First-principles data

DD-PBE0 on HSE06 geometries predicts that a nearest-neighbor V(La)–Si(La) pair in A-type lanthanum oxide (charge -1, spin 1/2, about C1 symmetry, nucleus: La with 7 O at 2.35 to 2.99 Å, 4.15 Å from the atom with the most spin) (remark: this charge is never the stable one; the isotropic part lacks core polarization) has an isotropic part of the ¹³⁹La hyperfine tensor of 1.77 MHz and an anisotropic ¹³⁹La hyperfine coupling constant b (A∥ = a + 2b) of 2.80 MHz.